Simulation summary

According to LDA+U, Cl₄Cr₃InO₄ (Pmm2, No. 25) (remark: doubtful) has a mean electron mass of 1.43 electron masses.
According to r²SCAN+D3(BJ)-ATM, Cu₂KNaS₈Y₄ (Amm2, No. 38) has a mean electron mass of 0.71 electron masses.
According to PBE+D3(BJ), GeS₄Se₄Sn₃ (P3m1, No. 156) has a mean electron mass of 0.46 electron masses.
According to PBE, SSeTeZn₃ (P3m1, No. 156) has a mean electron mass of 0.10 electron masses.
According to revPBE+D3(BJ), Ca12BiP2Sb3O3 (Fmm2) has a mean electron mass of 0.22 electron masses.
According to LDA, Tl4In4I3ClBr4 (I4mm) (remark: doubtful) has a mean electron mass of 0.27 electron masses.
At the AM05 level, S₂Se₄Sn₃ (Cm, No. 8) shows a mean electron mass of 0.37 electron masses.
According to LDA, a nanosheet of rhombohedral dibismuth triselenide (layer number N = 1) has a mean electron mass of 0.10 electron masses.
At the PBE+D3(BJ) level, a sheet of BiSbS3 (P21/m) (2 layers) shows a mean electron mass of 0.16 electron masses.
At the PBE level, LuNb₂O₈Y (P1, No. 1) shows a mean electron mass of 2.06 electron masses.
According to r²SCAN, a sheet of Sn3ZnO4 (Pmm2) (2 layers) has a mean electron mass of 0.70 electron masses.
According to PBEsol, NbO₅Ta (Pmc2₁, No. 26) (remark: doubtful) has a mean electron mass of 0.75 electron masses.
At the PBE level, GaInN₈Sc₆ (Fmm2, No. 42) (remark: doubtful) shows a mean electron mass of 0.71 electron masses.
According to LDA, AlB₂N₄Sc (P3m1, No. 156) has a mean electron mass of 1.23 electron masses.
According to PBEsol, Cd2Zn3S3Se2 (R3m) has a mean electron mass of 0.11 electron masses.
At the RPBE+D3 level, CsKBa4As2Br4 (Imm2) shows a mean electron mass of 0.32 electron masses.
According to LDA, a nanosheet of GeSe₂Sn (P2₁/m, No. 11) (2L) has a mean electron mass of 0.16 electron masses.
At the rev-vdW-DF2 level, Bi₂S₁₁Sb₆Se (Pm, No. 6) (remark: doubtful: the gap is so narrow that the bands may be inverted) shows a mean electron mass of 0.19 electron masses.
At the PBE+D3(BJ) level, Cd₂MgS₂Te (Cc, No. 9) shows a mean electron mass of 0.14 electron masses.
At the GLLB-SC level, C₄Si₃Ti (P3m1, No. 156) shows a mean electron mass of 0.53 electron masses.
At the PBE+D4 level, GaAl2In2Sb5 (Cm) shows a mean electron mass of 0.03 electron masses.
At the PBEsol level, AsO₆PbSb (P312, No. 149) shows a mean electron mass of 0.37 electron masses.
At the PBEsol level, La₄O₁₂SiZr₂ (R3̄, No. 148) shows a mean electron mass of 2.31 electron masses.
According to PBEsol, Al₂AsGa₄P₃Sb₂ (Cm, No. 8) has a mean electron mass of 0.06 electron masses.